Computed values

Formula & Symmetry & Functional & Remark & Energy of formation [eV/atom] \\
\hline
TiHf$_3$S$_6$Se$_2$ & C2/m & TM & doubtful: it includes the strain energy of another functional's geometry & -1.5 \\
Cd$_4$IrAuIn$_2$ intermetallic & P-6m2 & r2SCAN+SOC & - & -0.1 \\